Computed values

At the DFT-r2SCAN level, MgIr$_4$Zn$_8$ (I4/mmm, #139) shows an abs. cross section per particle volume (small sphere in water, 400–700 nm) of 29 μm²/μm³ and an abs. cross section per particle volume (small sphere in water, 700–1350 nm) of 7.0 μm²/μm³.
At the DFT-r2SCAN level, MnFeB2 (P21/m) shows a logarithmic volume derivative of the magnetic moment of 1.51 and a bulk modulus (K) of 229 GPa.